We ran r2SCAN on YScO2(O2) (Cm, monoclinic) and found that its energy of formation is -3.15 eV per atom.
We ran r2SCAN on Ba3VO6 (Cmc21) and found that its energy of formation is -2.81 eV per atom.
When BiAs3S6 (P21/m, monoclinic) is calculated with r2SCAN+rVV10, the energy of formation is -0.18 eV per atom.
When CdSnGeAsP (P1, triclinic) is calculated with r2SCAN, the energy of formation is -0.05 eV per atom.
We ran r2SCAN on BaSrPtO3 (C2/m) and found that its energy of formation is -2.23 eV per atom.
We ran r2SCAN on KSrPO4 (Pnma) and found that its energy of formation is -2.91 eV per atom.
We ran r2SCAN on BeSnN2 (Pna21, orthorhombic) and found that its energy of formation is -0.46 eV per atom.
We ran r2SCAN on PtZn3 (I4/mmm, tetragonal) and found that its energy of formation is -0.44 eV per atom.